Compound  Symmetry  Method  Result
In3P2Sb  Imm2  HSE06 hybrid DFT  calculated band-gap energy 0.5 eV
CdHgTe2  R3m  PET-MAD-S 1.6 (machine-learned potential)  volume per atom 35 Å^3/atom